Simulation summary

DD-RSH-CAM gives Au on Li's site in ferroelectric LiNbO3 [R3c] (remark: a further charge may be stable) a highest stable charge state of 4 e and a lowest stable charge state of 0.00 e. DFT (r2SCAN) predicts that an O vacancy with added 2 H near the interface of amorphous Al2O3 on amorphous SiO2 (1.7 Å into the amorphous SiO2 from interface 1) (remark: one site in one model; a metastable level in HSE06; the same calculation in HSE06 missed its lab check) has a Fermi level above the amorphous Al2O3 VBM at which charge states +1 and 0 have equal formation energy of 1.07 eV. hybrid DFT (HSE06) gives the Zr–Nb complex (Zr_Hf–Nb_Hf) in monoclinic hafnium oxide (charge -1, spin 1, about C1 symmetry, nucleus: Nb with 7 O at 2.11 to 2.28 Å, part of the defect and with the most spin) (remark: transition-metal guests' couplings missed their lab check; much of the isotropic part may be the PAW potential's error; the PAW potential put a test molecule's isotropic part far off; the orbital term is left out, and may be large) an isotropic hyperfine parameter a(⁹³Nb) of -256 MHz. DFT (r2SCAN) predicts that a single N atom inserted into amorphous Ir45Ta55 (ensemble average over cells, no zero-point contribution) (remark: not checked against measurements; for H in metallic glasses such barriers are mostly above the measured ones; a learned potential made the glass) has a per-atom permeation barrier relative to gaseous N2 of 0.37 eV and an activation barrier for diffusion of 2.98 eV. rev-vdW-DF2//r2SCAN+rVV10 gives the reaction Si(SiH3)4(g) + H* → Si(SiH3)3* + SiH4(g) (exchange with a surface group; the two bonds swap partners) at a surface Si atom on Si(001)-(2×1):H (calculated in a cell of 2.36 square nanometers) (remark: not checked against measurements) an activation energy Ea measured from the adsorbed state of 2.51 eV, a ΔETS (vs. separated reactants) of 1.91 eV, an E(TS) − E(adsorbed products) of 2.57 eV and an effective barrier with desorption included (largest climb from any state to a later one along the reaction path) of 2.51 eV. DD-PBE0 on HSE06 geometries predicts that the S–Li complex (S_O–Li_Zn) in ZnO (zinc oxide) (charge 0, spin 1/2, about Cs symmetry, nucleus: Zn with 3 O at 1.94 to 1.95 Å and 1 S at 2.28 Å, 2.28 Å from the atom with the most spin, mean of 2 alike) (remark: this charge is never the stable one; the isotropic part lacks core polarization) has an isotropic part of the zinc-67 hyperfine coupling of -13.7 MHz and an axial component (A∥ − A_iso)/2 of the ⁶⁷Zn hyperfine tensor of -1.71 MHz. rev-vdW-DF2 predicts that a bilayer of GaSe-type In2SeTe (Te-In-In-Se from the bottom) on GaSe-type In2SeTe (Se-In-In-Te from the bottom) in AbbA BccB stacking (sites lettered from the bottom, anions in capitals) (remark: not checked against measurements) has a Δφ (electrostatic potential in vacuum, above minus below) of -37.7 mV, an interlayer shear mode of rigid layers of 12.2 cm^-1, a LB mode frequency (rigid-layer approximation) of 21.1 cm^-1 and an electrostatic potential offset Δφ of the upper layer relative to the lower (averaged over atomic positions) of -38.0 mV. rev-vdW-DF2//r2SCAN+rVV10 predicts that the ligand transfer F* + SiCl3(CH3) → Cl* + SiFCl2(CH3), which hands Cl to a top Al atom (originally bonded to 4 F and 2 O) on amorphous-state AlOF (simulation cell with a 1.39 nm² cross-section parallel to the surface) (remark: not checked against measurements; one site of one small amorphous model; the starting site has a lower form) has an initial-state adsorption energy E_ads (negative values indicate binding) of -0.56 eV, a ΔEr from isolated reactants to desorbed products of -0.14 eV, a reaction energy from the separated reactants to the adsorbed products, before desorption of -0.82 eV and a reaction energy of the product desorption step of 0.68 eV. transition-state theory on RPBE predicts that a Ge adatom on Ni(100) (remark: the same calculation in r2SCAN+rVV10 missed its lab check on barriers) has a surface-diffusion hop rate per path, lowest-barrier direction, 25 °C of 20 s⁻¹, a surface-diffusion hop rate per path, lowest-barrier direction, 100 °C of 3700 s⁻¹, a surface-diffusion hop rate per path, lowest-barrier direction, 250 °C of 1.4e+06 s⁻¹ and a surface-diffusion hop rate per path, lowest-barrier direction, 400 °C of 3.7e+07 s⁻¹. transition-state theory with Eckart tunneling on r2SCAN-D4//ωB97X-D3(BJ) gives the gas-phase proton-transfer reaction InH2(CH3) + H2 → InH3 + CH4 (remark: the same calculation in ωB97M-V missed its lab check on rates) a common logarithm of the high-pressure limiting rate coefficient in cm³ molecule⁻¹ s⁻¹ at 100 °C of -29.0, a common logarithm of the high-pressure limiting rate coefficient in cm³ molecule⁻¹ s⁻¹ at 200 °C of -25.7, a common logarithm of the high-pressure limiting rate coefficient in cm³ molecule⁻¹ s⁻¹ at 300 °C of -23.4 and a common logarithm of the high-pressure limiting rate coefficient in cm³ molecule⁻¹ s⁻¹ at 400 °C of -21.8. PBE0-D3(BJ)/SMD//B3LYP-D4 with 12 explicit outer waters predicts that the reaction [MoO(OH)3(H2O)] + H4SiO4 ⇌ [MoO(H3SiO4)(OH)2(H2O)2] in aqueous solution (ligand, in any protonation state: silicate) (remark: not checked against measurements, and ωB97M-V/SMD's mean absolute error on binding constants is 2.5 log units) has a log K at 25 °C of -1.9. r2SCAN with HSE06 band edges gives an interstitial Mo atom in rhombohedral perovskite lanthanum aluminate (remark: a lower state may be missing; a charge may not be stable; a further charge may be stable) a lowest stable charge state of -2 e. DFT (r2SCAN) gives a Mn-for-B substitution in c-boron nitride a nearest-neighbour distance dNN of Mn (neighbour: N), charge -1 of 1.85 Å and a displacement of Mn from the lattice site in charge state -1 of 0.00 Å. rev-vdW-DF2 gives (CH3)3CNH2(ads) → CH3C(CH2)(CH3)NH2(ads) + H(ads) on Ir(111) with 1.9 nm⁻² of preadsorbed hexafluoroacetylacetonate (1.61 nm² cell, hfac: hexafluoroacetylacetonate) (remark: this method missed its lab check on clean surfaces' barriers; any barrier to entering the layer is left out) an ETS − E(gas-phase reactant) of -1.35 eV. hybrid DFT (HSE06) gives an interstitial K atom in zinc-blende cadmium sulfide (remark: a lower state may be missing; this method missed its lab check) a highest stable charge state of 1 e and a lowest stable charge state of 0.00 e. HSE06 ΔSCF on r2SCAN geometries predicts that an O atom (neighbours Ga at 1.86 Å (which has 4 O), Ga at 1.88 Å (4 O), Ga at 1.99 Å (5 O)) in amorphous ternary oxide containing gallium and zinc in a mole ratio of 1 to 1 (pristine structure from quench run 6) (remark: not checked against measurements; a learned potential made the glass) has a core-electron binding energy shift ΔCEBE of O 1s from the O mean in the defect-free film of 0.27 eV. hybrid DFT (HSE06) predicts that the H–Zr complex (H_i–Zr_Al) in α-alumina (charge -2, spin 1, about C3 symmetry, nucleus: Zr with 1 H at 1.78 Å and 6 O at 2.15 to 2.26 Å, part of the defect and with the most spin) (remark: hardly checked against measurements for such a metal; much of the isotropic part may be the PAW potential's error; the isotropic part is numerically unsure by about 3 MHz; the orbital term is left out, and may be large; the isotropic part lacks core polarization) has a ⁹¹Zr isotropic hyperfine coupling constant of 117 MHz. ωB97X-D3(BJ) gives the reactant complex of the gas-phase abstraction W((CH3)3CN)2(N(CH3)2)2 + H → W((CH3)3CN)2(CH3NCH2)(N(CH3)2) + H2 (calculated as a doublet) a ΔS with respect to the free reactants at 298 K and 1 bar of -104.0 J/(mol K), a W–H bond length (additional bond between the reactants) of 1.77 Å, a bond order (Mayer) of the additional W···H bonding interaction between the reactants of 0.90, a total Hirshfeld charge of the reactant 1 fragment of 0.11 e and a sum of atomic spin populations over the first reactant of 0.94. TASK predicts that interstitial O near the interface of Al2O3 on Ga-terminated GaAs(001) (0.5 Å into the GaAs from interface 2, the lower cation-terminated (001) face of GaAs against Al2O3, bonded to 1 As + 1 Ga at charge 0, bonded to 1 Al + 2 Ga at charge -2) (remark: one site in one model; shallow levels aren't counted; its depth differs with its charge) has an equilibrium trap charge state with the Fermi level at Ev of GaAs of 0.00 e and a stable charge q at the GaAs conduction-band edge Fermi level position of -2 e. r2SCAN+rVV10//rev-vdW-DF2 gives the surface reaction Rh(CH2CHCH2)(CO)2(ads) → Rh(CO)2(ads) + CH2CHCH2(ads) on NH-covered Rh(211) (7.5 NH per nm²) (1.07 nm² of surface per periodic cell) (remark: the same calculation in rev-vdW-DF2 missed its lab check on clean surfaces' barriers; the layer rearranges into a higher form than its reference, and a lower one may exist; the slab's lower magnetic state isn't used; the clean surface's value is doubtful) a transition-state destabilisation relative to the clean surface, both energies referenced to the gas (positive = less stable) of 2.57 eV. PBEsol ΔSCF on r2SCAN+rVV10 geometries predicts that a surface Ti atom (bonded to 8 Si, and to C and Co of the adsorbate; 0.1 Å below the adsorbate-free surface's top heavy atom) beside reacted Co(CO)3(NO) (split into C3CoO3 (on Si and Ti), N (on Si and Ti) and O (on Si and Ti)) on bare (001) surface of C54-TiSi2 (adsorbed at an areal density of 0.64/nm²) (remark: its lab check passed, but had no case like this; the thin slab distorts; the surface is metastable, as it has a lower form; other products may be lower) has a Ti 2p3/2 CLS relative to the substrate component of 0.50 eV. transition-state theory on HSE06//r2SCAN+rVV10 with r2SCAN+rVV10's prefactor gives a Zr adatom on bare AlN(10-10) (remark: the same calculation in r2SCAN+rVV10 missed its lab check on barriers; assumes that the spin changes freely along the path) a surface-diffusion hop rate per path, lowest-barrier direction, 25 °C of 0.0076 s⁻¹, a surface-diffusion hop rate per path, lowest-barrier direction, 100 °C of 8.0 s⁻¹, a surface-diffusion hop rate per path, lowest-barrier direction, 250 °C of 22000 s⁻¹ and a surface-diffusion hop rate per path, lowest-barrier direction, 400 °C of 1.8e+06 s⁻¹. DD-PBE0 on HSE06 geometries gives N on O's site next to Y on Ti's site in anatase TiO2 [I41/amd] (charge -1, spin 1/2, about C2v symmetry, nucleus: O with 3 Ti at 1.92 to 1.98 Å, 2.93 Å from the atom with the most spin, mean of 2 alike) (remark: this charge is never the stable one) an isotropic hyperfine parameter a for ¹⁷O of 0.26 MHz, an anisotropic ¹⁷O hyperfine coupling constant b (A∥ = a + 2b) of -0.36 MHz, an oxygen-17 quadrupole coupling constant (QCC) of -1.65 MHz and a site spin magnetisation (Voronoi-cell integration) of -0.002 electrons. LC-ωPBE-D3(BJ)/SMD//B3LYP-D4 gives OH⁻ attack on a Zr(OH)3-OZr(OH)3 cluster representing ZrO2 with Zr–O bond rupture in aqueous medium (explicit solvation by 2 extra waters, 1 molar etchant, hydrolytic mechanism) (remark: this method missed its lab check; the change with temperature is unreliable; the metal has fewer neighbors than in many solids, so may react far more easily than its film; the metal may hold too few waters; ωB97M-V's barriers on metals are below measured ones; forms with a further bridge, which can be much lower, were left out) a log10 of the per-bond transition state theory rate in s⁻¹ at 80 °C in 1 M etchant of 5.6. rev-vdW-DF2 predicts that H loss from Si3H8* to give SiH3SiHSiH3* and H* on the Si-terminated (10-12) facet of NbSi2 already carrying 9.1 Cl adatoms per nm² (1.53 nm² of surface per periodic cell) (remark: not checked against measurements; the surface itself rearranges; an adsorbed state may be short-lived; it may split as it lands; the layer rearranges into a lower form than its reference; the layer rearranges into a higher form than its reference, and a lower one may exist; the layer has a lower arrangement that the search missed; the search may have missed a lower arrangement of the layer; may include a further rebuilding of the surface) has a reaction energy with each species adsorbed separately of 0.16 eV. ωB97M-V/SMD//B3LYP-D4 with no outer waters gives the aqueous [As(H3SiO4)2(OH)] complex (trigonal pyramidal, singlet, ligand bound by 2 O, protonated at O ×6; ligand, in any protonation state: silicate) an IAO partial charge of As of 1.44 e, an average H3SiO4 ligand charge (IAO) of -0.52 e, a q_IAO(OH ligand) of -0.41 e and a charge of the most positive hydrogen atom in the intrinsic atomic orbital basis of 0.435 e. DD-RSH-CAM gives a Zr-for-Ga substitution in ordered Ga0.5Al0.5Sb [P-4m2, no. 115] (atomically ordered alloy) (remark: this method missed its lab check) a highest stable charge state of 1 e and a lowest stable charge state of 0.00 e. rev-vdW-DF2 predicts that the reaction MoCp(CO)2(NO)* + O* → Mo(CO)2(NO)* + cyclo[CH(O)CHCHCHCH]* on Mo(321) precovered with 10.8 O per nm² (1.67 nm² of surface per periodic cell) (remark: this method missed its lab check on clean surfaces' barriers; the surface itself rearranges; the layer rearranges into a higher form than its reference, and a lower one may exist; only an estimate, as no saddle converged) has an E_act vs. separately adsorbed reactants of 5.57 eV. DD-r2SCAN predicts that the vacancy–Ge complex (V_O–Ge_Y) in cubic yttrium oxide [Ia-3, no. 206] (minimum-energy configuration at every charge state) (remark: not checked against measurements) has a lowest eigenvalue of the elastic dipole tensor in charge state -1, with the Fermi level at the VBM (positive for lattice expansion) of -2.9 eV, a middle eigenvalue of the elastic dipole tensor, charge state -1, EF at the valence band maximum (positive for lattice expansion) of -0.7 eV and a largest principal value of the elastic dipole tensor in charge state -1 with the Fermi level at the VBM (positive for lattice expansion) of 9.6 eV. RPBE//rev-vdW-DF2 predicts that NO/RuAl(110) with mixed Al/Ru termination (remark: the same calculation in rev-vdW-DF2 missed its lab check on binding energies) has a G_ads (harmonic), 10 Pa, 200 °C of -1.23 eV, a G_ads (harmonic), 10 Pa, 300 °C of -0.99 eV and a G_ads (harmonic), 10 Pa, 400 °C of -0.76 eV. rev-vdW-DF2 gives the transition state for diffusion of N into the Al/Rh-terminated RhAl(110) surface (1.3 N atoms/nm², between its most stable site up to 2.15 Å deep and that 2.15 to 4.3 Å deep) a N z-coordinate relative to the top atoms of the clean slab (positive towards vacuum) of -2.75 Å, a distance from the nitrogen atom to its nearest aluminum neighbor of 1.85 Å, a distance from the nitrogen atom to its nearest rhodium neighbor of 1.99 Å and a Bader charge of the nitrogen atom of -1.65 e. optB88-vdW//rev-vdW-DF2 gives the reaction 1/2 [ScI3]2(g) + 4 SiHCl3(g) → ScSi(s) + 3 SiCl3I(g) + 1/2 H2(g) + 3 HCl(g) (remark: this method missed its lab check, putting depositions too far uphill) a ΔEel for the reaction of 4.05 eV, a reaction free energy at 200 °C with each gas at 1 bar of 2.88 eV, a reaction free energy at 300 °C with each gas at 1 bar of 2.66 eV and a reaction free energy at 400 °C with each gas at 1 bar of 2.44 eV.